Computed values

- Ag2CdGeSe2Te2 in C2, +1% [010] uniaxial strain: DFT-r2SCAN longest Te bond length in the first coordination shell 2.861 Å, ⟨ε_⊥⟩ -0.412 %
- Mg2CdZnTe4 in Cm, -0.75% [010] uniaxial strain: DFT-r2SCAN longest Te bond length in the first coordination shell 2.836 Å, ⟨ε_⊥⟩ 0.233 %
- ThTeF2 in Pmmn, -1.6% uniaxial strain along [001]: DFT-HSE06 longest Te bond length in the first coordination shell 3.725 Å, ⟨ε_⊥⟩ 0.529 %
- gamma-TeO2, -1.2% [100] uniaxial strain: DFT-r2SCAN longest Te bond length in the first coordination shell 2.184 Å, ⟨ε_⊥⟩ 0.150 %
- Cs2ScAlTe4 in C2, +3% isotropic strain within the (001) plane: DFT-r2SCAN longest Te bond length in the first coordination shell 2.777 Å, perpendicular strain ε_⊥ along the (001) normal -0.949 %
- ordered BaSe0.25Te0.75 in Cmmm, +0.8% isotropic strain within the (001) plane: DFT-r2SCAN longest Te bond length in the first coordination shell 3.576 Å, perpendicular strain ε_⊥ along the (001) normal -0.573 %
- Hf2PtSe3Te3 in Cm, -3% [010] uniaxial strain: r2SCAN+D3(BJ) longest Te bond length in the first coordination shell 2.931 Å, ⟨ε_⊥⟩ 0.854 %
- AuAsTe4 in C2/m, under 1.5 GPa pressure: DFT-r2SCAN longest Te bond length in the first coordination shell 3.258 Å, volume strain ε_V -2.182 %
- Ga2SeTe2 in Imm2, +1% isotropic strain within the (001) plane: DFT-r2SCAN longest Te bond length in the first coordination shell 2.680 Å, perpendicular strain ε_⊥ along the (001) normal -0.858 %
- Sb6S3Se2Te4 in Cm, under 3 GPa pressure: rVV10 longest Te bond length in the first coordination shell 3.165 Å, volume strain ε_V -6.949 %
- AlGaTe3 in Cc, -2% biaxial strain in the (100) plane: DFT-HSE06 longest Te bond length in the first coordination shell 2.687 Å, perpendicular strain ε_⊥ along the (100) normal 0.669 %
- Cu2VTeS3 in Cm, -0.75% isotropic strain within the (001) plane: r2SCAN+D3(BJ) longest Te bond length in the first coordination shell 2.548 Å, perpendicular strain ε_⊥ along the (001) normal 0.808 %
- Rb4Au4Se2TeS in Imm2, under 6 GPa pressure: DFT-r2SCAN longest Te bond length in the first coordination shell 2.566 Å, volume strain ε_V -20.28 %
- Cd3ZnTe4 in Amm2, +3% uniaxial strain along [100]: DFT-HSE06 longest Te bond length in the first coordination shell 2.852 Å, ⟨ε_⊥⟩ -0.940 %
- V2MoTe6 in C2/m, -1.5% [010] uniaxial strain: r2SCAN+D3(BJ) longest Te bond length in the first coordination shell 2.833 Å, ⟨ε_⊥⟩ 0.333 %
- ZnCd3SSe2Te in Cm, +1% [010] uniaxial strain: DFT-HSE06 longest Te bond length in the first coordination shell 2.819 Å, ⟨ε_⊥⟩ -0.324 %